We ran DFT-r2SCAN on an additional Br atom in a-TiSi (in one cell, at the highest saddle of the easiest endless path, with nearby atoms Ti 2.40, Ti 2.42, Ti 2.47, Ti 2.68, Ti 3.00 Å away) (remark: a learned potential made the glass; no mode is imaginary here, as the unstable one also moves the host) and found that its Br vibrational frequency (frozen host, lowest of three modes) is 42 1/cm, its frozen-host Br vibrational frequency ν2 (second of three in ascending order) is 173 1/cm and its highest of the three normal-mode frequencies of bromine in a rigid host is 257 1/cm.